DFT results

bare NiAl(110), surface Ni atom (bonded to 6 Al and 4 Ni, and to S of the adsorbate; level with the adsorbate-free surface's top heavy atom) beside intact adsorbed EtSH, coverage 1.08 per nm² by r²SCAN+rVV10 → minimum bond distance r_min(Ni–Al) 2.50 Å, d_max(Ni–Al) 2.54 Å, minimum Ni–Ni bond length 2.90 Å, maximum Ni–Ni bond length 2.95 Å, Ni–S bond length to the adsorbate 2.23 Å